First-principles data

When monoclinic WMoO<sub>6</sub> [Pm] is calculated with rev-vdW-DF2, the energy difference ΔE with respect to the P21/m arrangement having 0% dissimilar-atom pairs is -1.550 meV/atom.